Q: What does DD-r²SCANH give for K(HF)(H2PO4) (space group P21/c)?
A: The theoretical band gap is 10.87 eV.

Q: What does HSE give for Mo2Si (space group I4/mcm)?
A: The theoretical band gap is 0.00 eV.

Task: estimate the r²SCAN result for CeAg2Si2 (space group I4/mmm).
Answer: theoretical band gap 0.00 eV

Q: What does r²SCAN give for CuMg2AlSe4 (space group Pmn21)?
A: The theoretical band gap is 2.02 eV.